Crystal	Symmetry	Functional	Result
hexagonal chromium dinitride (CrN₂)	P6₃/mmc, No. 194	r²SCAN, harmonic	frequency of the lowest-lying optic mode at the Brillouin-zone centre (r²SCAN, imaginary taken as negative) 226 cm⁻¹; highest optical phonon frequency at the Gamma point calculated with r2SCAN without LO/TO splitting 1201 cm⁻¹; lowest phonon frequency at cell-doubling wave vectors from r2SCAN (negative values denote imaginary modes) 146 cm⁻¹; r²SCAN minimum phonon frequency (negative if imaginary, otherwise set to 0) 0 cm⁻¹; ω_max (r2SCAN) 1201 cm⁻¹; mode-averaged phonon frequency ω_avg from the r2SCAN meta-GGA 610 cm⁻¹
Y2In	P63/mmc	r²SCAN, harmonic	frequency of the lowest-lying optic mode at the Brillouin-zone centre (r²SCAN, imaginary taken as negative) 58 cm⁻¹; highest optical phonon frequency at the Gamma point calculated with r2SCAN without LO/TO splitting 168 cm⁻¹; lowest phonon frequency at cell-doubling wave vectors from r2SCAN (negative values denote imaginary modes) -88 cm⁻¹; r²SCAN minimum phonon frequency (negative if imaginary, otherwise set to 0) -88 cm⁻¹; ω_max (r2SCAN) 177 cm⁻¹
orthorhombic Cs₂Zn₃GeSb₄	C222, No. 21	r²SCAN, harmonic	frequency of the lowest-lying optic mode at the Brillouin-zone centre (r²SCAN, imaginary taken as negative) -22 cm⁻¹; highest optical phonon frequency at the Gamma point calculated with r2SCAN without LO/TO splitting 204 cm⁻¹; lowest phonon frequency at cell-doubling wave vectors from r2SCAN (negative values denote imaginary modes) -32 cm⁻¹; r²SCAN minimum phonon frequency (negative if imaginary, otherwise set to 0) -32 cm⁻¹; ω_max (r2SCAN) 205 cm⁻¹
orthorhombic Sm₂RhGe₃	Fmmm, No. 69	r²SCAN, harmonic	frequency of the lowest-lying optic mode at the Brillouin-zone centre (r²SCAN, imaginary taken as negative) -28 cm⁻¹; highest optical phonon frequency at the Gamma point calculated with r2SCAN without LO/TO splitting 271 cm⁻¹; lowest phonon frequency at cell-doubling wave vectors from r2SCAN (negative values denote imaginary modes) -29 cm⁻¹; r²SCAN minimum phonon frequency (negative if imaginary, otherwise set to 0) -29 cm⁻¹; ω_max (r2SCAN) 273 cm⁻¹